Calculated properties

Y2MoO6 in P-421m by r²SCAN+rVV10 => calculated density 5.28 g/cm3, cohesive energy 6.76 eV/atom
GaSnTaS5 in P1 by r²SCAN+rVV10 => atomic volume 22.1 A^3/atom
tetragonal Al2NdLaO6 in I-42m, plane: (0 0 1), along: 1 0 0 by DFT (r2SCAN) => (001)[100] ideal shear strength 35.6 GPa, critical shear strain γc at peak stress 30 %
orthorhombic WNaSi2 in Cmcm by DFT (r2SCAN) => formation energy per atom 0.08 eV/atom
rhombohedral BaNi2Fe8O19Te2 in R3 by r²SCAN+U+rVV10 => compression modulus 75 GPa
K2BaBi3MnFe5O15 in Pmmn by DFT (r2SCAN) => maximum atomic magnetic moment μ_max 3.64 μB, saturation magnetization 0.00 T, ferromagnetic stabilization energy relative to the lowest competing magnetic order -321 meV per magnetic atom
trigonal In2Ge2Te5 in P-3m1 by r²SCAN+rVV10 => magnetic moment 0.00 μB/atom
monoclinic LaAsSe in C2/m by r²SCAN+rVV10 => formation energy per atom -1.81 eV/atom
PdZrO3 in P21/m by DFT (r2SCAN) => formation energy per atom -2.13 eV/atom
orthorhombic VRuO5 in Pmm2 by r²SCAN+rVV10 => maximum atomic magnetic moment μ_max 0.93 μB, saturation magnetization 0.00 T, ferromagnetic stabilization energy relative to the lowest competing magnetic order -51.5 meV per magnetic atom
tetragonal CoW2B2 in P4/mbm by DFT (r2SCAN) => shear modulus of elasticity 171.6 GPa, modulus of elasticity 443 GPa
tetragonal Be3Pd2Fe in P4/mmm by DFT (LDA) (remark: the magnetic order is undecided) => maximum atomic magnetic moment μ_max 1.05 μB, saturation magnetization 0.00 T, abs((N_↑ − N_↓)/(N_↑ + N_↓)) at EF 0.00 %, ferromagnetic stabilization energy relative to the lowest competing magnetic order -2 meV per magnetic atom
tetragonal SiS2 in I-42d by diffusion Monte Carlo on cohesion (with LDA's fixed nodes, against r²SCAN) => DMC correction to the cohesive energy 0.02 eV/atom
monoclinic Fe2MnO4 in Pc by r²SCAN+U => shear modulus of elasticity 23 GPa, modulus of elasticity 63 GPa
rhombohedral Ni2NbHf in R3m by DFT (r2SCAN) => magnetic moment 0.00 μB/atom
hexagonal Sc6MnCu5O13 in P-6m2 by r²SCAN+U => energy gain ΔE of the lowest spin order identified, collinear or noncollinear, vs. the candidate's own order 19.1 meV per magnetic atom, energy gain of noncollinear order at fixed geometry 14.1 meV per magnetic atom, relative spin angle θ for the closest neighbors that are not collinear 120 degrees, noncollinear (NCL) energy gain ΔE vs. the lowest collinear (CL) state 13.7 meV per magnetic atom, energy gain of noncoplanar order over the lowest coplanar or collinear state 0.0 meV per magnetic atom, net magnetization after relaxing the spin orientations 0.00 T
TiTeF8 in I-4 by r²SCAN+rVV10 => calculated density 3.35 g/cm3, energy relative to competing phases 15 meV per atom, cohesive energy 4.40 eV/atom
PtMn3N antiperovskite, (110) face by DFT (r2SCAN) => workfunction 3.62 eV
tetragonal Ba3Li16Te11 in P4/mmm by r²SCAN+rVV10 => formation energy per atom -1.35 eV/atom
orthorhombic Ni3MoAs3 in Pmmn by r²SCAN+rVV10 (remark: the magnetic order is undecided) => maximum atomic magnetic moment μ_max 0.54 μB, saturation magnetization 0.00 T, abs((N_↑ − N_↓)/(N_↑ + N_↓)) at EF 0.00 %, ferromagnetic stabilization energy relative to the lowest competing magnetic order -2 meV per magnetic atom
triclinic RuNiBa2Te6 in P-1 by DFT (r2SCAN) => atomic volume 32.2 A^3/atom
trigonal Mo4W3Nb2 in P-3m1, (11-20) face by DFT (r2SCAN) => workfunction 4.58 eV
tetragonal Zn2SiO4 in P4122 by hybrid DFT (HSE06) => computed electronic band gap 4.55 eV; vs experiment: Zn2SiO4 (willemite, R-3): band gap 5.4 eV
cubic Tc4Sr3O12 in Im-3m, element: Na by DFT (r2SCAN) => average binding energy Eb of Na inserted into the lattice voids 2.95 eV, mean sodium intercalation potential 2.95 V, volume expansion upon Na insertion 1.3 %
tetragonal RuFeCo2S5 in I-4m2 by r²SCAN+rVV10 => atomic volume 15.8 A^3/atom
tetragonal TiHfPb2O6 in I4mm by r²SCAN+rVV10 => calculated density 9.27 g/cm3, energy relative to competing phases 19 meV per atom, cohesive energy 6.19 eV/atom
orthorhombic Hf2CdSrO6 in Pmc21 by DFT (r2SCAN) => compression modulus 174 GPa
triclinic Te2SO3 in P1 by r²SCAN+rVV10 => calculated density 4.55 g/cm3, energy relative to competing phases 62 meV per atom, cohesive energy 3.61 eV/atom, total DOS at the Fermi energy 0.12 per eV per atom
tetragonal Ti2NiLa4N7 in P42/mmc by DFT (PBEsol) => calculated density 6.50 g/cm3, energy relative to competing phases -17 meV per atom, total DOS at the Fermi energy 0.21 per eV per atom
rhombohedral In2CaSb2 in R-3m, (10-14) face by r²SCAN+rVV10 => surface energy per unit area 0.50 J/m²
orthorhombic Li2BON in Pmmn by DFT (r2SCAN) => compression modulus 92 GPa
orthorhombic VAlMgO4 in Imma, (110) face by DFT (r2SCAN) => surface energy per unit area 1.53 J/m²